DFT results

Experimentally, CaO2 (CaC2 type, I4/mmm) has a formation enthalpy of -157.5 kcal/mol (298 K). DFT (r2SCAN) gives CaO2 (Pa-3) a formation enthalpy of -2.1 eV/atom.
DFT (r2SCAN) gives ScMoC2 (P63/mmc) a formation enthalpy of -0.5 eV/atom.
r2SCAN+rVV10 predicts that CuCrS2 (P63mc) has a formation enthalpy of -0.8 eV/atom.
DFT (r2SCAN) predicts that Co2Ti10N5TeI2 (P-4m2) has a formation enthalpy of -1.2 eV/atom.
DFT (r2SCAN) predicts that MgZn4Be3Te8 (P-4) has a formation enthalpy of -0.6 eV/atom.
DFT (r2SCAN) gives orthorhombic AuGe (Pmma) (nonmagnetic calculation) a formation enthalpy of 0.1 eV/atom.
DFT (r2SCAN) predicts that orthorhombic TaCu₃Po₄ (Fmm2) has a formation enthalpy of 0.0 eV/atom.
hybrid DFT (HSE06) gives NaCu2SiS2F3 (P-4) a formation enthalpy of -1.8 eV/atom.